First-principles data

formula  space group  case  functional  remark  result
Ge1 Si5 V3  C2  -  DFT-PBEsol  -  ΔHf -0.51 eV atom⁻¹
Ge3 Ir4 La2 Zn1  P-4m2  neutral H in an interstitial position, cell size N_atoms = 30  DFT-r2SCAN  -  DOS near EF (about ±0.4 eV) 0.489 states/eV per atom
Nb3 Re1 Se8  Cm  -  DFT-r2SCAN  doubtful: it includes the strain energy of another functional's geometry  ΔHf -0.88 eV atom⁻¹
CsBeBr3  Cmc21  -  MACE-MPA-0 (machine-learned potential)  without LO-TO splitting  highest-frequency Γ mode without LO–TO splitting 514 cm⁻¹
Pt4 Rh1 V5  P4/mmm  (110) surface, slab thickness = 5.7 Å  PET-OMat-S (machine-learned potential)  -  specific surface energy 2.55 J m-2
β1-Ni3Si  -  Re-on-Si substitution, with 25% rhenium  WC  -  DOS near EF (about ±0.4 eV) 0.792 states/eV per atom
Cs1 H2 N1  -  film with its surfaces parallel to the (110) planes, around 10 Å in thickness, indices relative to the ordered structure's axes, outermost H exchanged for Li  optB88-vdW  -  electron affinity (EA) 0.64 eV
LaAuAs  P3m1  (11-20) surface, 6.6 Å film  HISS  -  DOS near EF (about ±0.2 eV) 0.320 states/eV per atom